compound & symmetry & method & ΔHf [eV atom⁻¹] & measured \\
\hline
orthorhombic Ga5Pd3Y2 & Ibam, #72 & r²SCAN & -0.82 & - \\
orthorhombic vanadium(III) metaphosphate (VP3O9) & P212121, #19 & r2SCAN+U & -2.45 & - \\
monoclinic NiCuGe2O6 & C2/c, #15 & r2SCAN+U & -1.54 & - \\
cubic Ir2Si & Fm-3m, #225 & r²SCAN & -0.54 & - \\
hexagonal Sc5Ge3S & P63/mcm, #193 & r²SCAN & -1.20 & - \\
rhombohedral Ag2TlKCl6 & R3, #146 & r2SCAN+rVV10 & -1.10 & - \\
orthorhombic Ta3PaO10 & Fddd, #70 & r²SCAN & -3.30 & - \\
monoclinic BeSrRbCl5 & C2/c, #15 & r2SCAN+rVV10 & -2.28 & - \\
Co6Ge2Si & Amm2 & r²SCAN & -0.05 & - \\
orthorhombic Pb4Gd3Li4 & Immm, #71 & r²SCAN & -0.59 & - \\
tetragonal Co2FeSc3 & P4/mmm, #123 & r²SCAN & -0.17 & - \\
tetragonal Cr4LaC4 & I4/m, #87 & r²SCAN & -0.10 & - \\
tetragonal Pd2PuLaAs2O2 & P4mm, #99 & r²SCAN & -1.94 & - \\
tetragonal Sc2BiO2 & I4/mmm, #139 & r²SCAN & -2.78 & - \\
orthorhombic Pd2YLa & Amm2, #38 & r²SCAN & -0.87 & - \\
monoclinic C4H6CaN6O8P2 & P21/c, #14 & r2SCAN+rVV10 & -1.18 & - \\
tetragonal V2HfCaO8 & I-4m2, #119 & r²SCAN & -3.07 & - \\
orthorhombic germanium difluoride (GeF2) & P212121, #19 & r2SCAN+rVV10 & -2.20 & formation enthalpy -2.274 eV/atom (single crystal, 298 K, fluorine bomb calorimetry) \\
orthorhombic Ba3SeS2 & Immm, #71 & r2SCAN+rVV10 & -2.42 & - \\
triclinic C14H16O & P-1, #2 & r2SCAN+rVV10 & -0.14 & - \\
monoclinic Ba6SbI5 & C2/m, #12 & r2SCAN+rVV10 & -1.62 & - \\
Y3Cu6Sn5 & Immm & r²SCAN & -0.43 & - \\
orthorhombic AuAsTe & Ima2, #46 & r2SCAN+rVV10 & 0.02 & - \\
orthorhombic Pt5Zr2Si3 & Cmc21, #36 & r²SCAN & -1.00 & - \\